First-principles data

* LaLi4In (No. 65): HSE06 lowest Γ-point phonon frequency excluding acoustic modes (imaginary reported as negative) 50.01 cm^-1
* Ag5In (No. 187): PBEsol lowest Γ-point phonon frequency excluding acoustic modes (imaginary reported as negative) 37.71 cm^-1, basal-plane ρ_e-ph at 300 K 4.359 μΩ cm, c-axis electron-phonon resistivity at 300 K 4.575 μΩ cm, electron-phonon coupling strength λ 0.221, mean free path of electrons at 300 K 25.53 nm